{"formula": "BeAg2SiTe4", "sg": "#82", "case": "temperature: 300", "xc": "HSE06 hybrid DFT", "lattice thermal conductivity in its best direction at 300 K by the Boltzmann equation in HSE06 [W/(m K)]": 1.96, "mean lattice thermal conductivity with one isotope of each element at 300 K by the Boltzmann equation in HSE06 [W/(m K)]": 1.89, "share of the heat-carrying phonons' scattering that is by four-phonon collisions at 300 K by the Boltzmann equation in HSE06 [%]": 17.1, "free path beyond which half of the heat is carried at 300 K by the Boltzmann equation in HSE06 [nm]": 78.0, "lattice thermal conductivity along a at 300 K by the Boltzmann equation in HSE06 [W/(m K)]": 1.96, "lattice thermal conductivity along b at 300 K by the Boltzmann equation in HSE06 [W/(m K)]": 1.96}
{"formula": "SnInSb", "sg": "#156", "xc": "r²SCAN+rVV10", "shear modulus [GPa]": 24, "Young's modulus [GPa]": 61}
{"formula": "Ga2Ir2Ca", "sg": "#70", "xc": "r2SCAN meta-GGA", "bulk modulus [GPa]": 104}
{"formula": "stannous tungstate (SnWO4)", "sg": "#52", "xc": "DD-r²SCANH with spin-orbit coupling", "calculated band gap [eV]": 2.4, "expt.": "band gap = 1.7 eV (α, approximate)"}
{"formula": "Ca3GdTe4", "sg": "Pmmm", "xc": "r2SCAN meta-GGA", "bulk modulus [GPa]": 44}
{"formula": "CoHf2", "sg": "#140", "case": "(110) slab", "xc": "r2SCAN meta-GGA", "surface energy [J/m2]": 2.1}
{"formula": "Fe13O15", "sg": "P-1", "xc": "r²SCAN+U", "formation energy [eV/atom]": -1.5}
{"formula": "N2H8HgCl4", "sg": "#64", "xc": "HSE06+D3", "formation energy [eV/atom]": -0.7}